Calculated properties

HSE predicts that CsKCu2C4 (space group P4/mmm) (+1% biaxial strain in the (001) plane) has an a-axis length of 4.685 angstrom, a c lattice constant of 19.82 angstrom, a ρ_calc of 2.651 g/cm³, a mean NN distance of 1.928 angstrom, a shortest Cs–X distance (X in the first shell) of 3.369 angstrom and a longest Cs bond length in the first coordination shell of 3.371 angstrom.
r²SCAN gives MgPbZn2Te4 (space group Amm2) a harmonic mean of the directional hole effective masses of 0.485 m_0.
PET-OMat-S (machine-learned potential) predicts that Hf4CdGaN2 (space group P-6m2) has a c44 of 72.28 GPa, a ν (Hill average) of 0.269, a longitudinal wave velocity of the polycrystalline aggregate of 4.534 km/s, an isotropic aggregate VS of 2.548 km/s and a Debye temperature ΘD from the average sound velocity of 333.0 K.
LDA gives KTlI2 (space group R-3m) a Voigt–Reuss–Hill shear modulus of 7.29 GPa, an E_Hill of 19.46 GPa, a c11 of 29.39 GPa, a c12 of 10.70 GPa and a c13 of 18.27 GPa.
mTASK gives delafossite CuAlO2 (space group R-3m) (-2% [0001] uniaxial strain) a computed bandgap energy of 2.87 eV.
GGA-PBEsol gives Mg3SnGe5P6 (space group Cm) a heat of formation of -0.21 eV/atom.
HSE gives Cd4Hg2SeTe5 (space group Cm) a heat of formation of -0.49 eV/atom.
mBJ gives Pb2CaB6O12 (space group R-3) a me* of 1.78 m_0.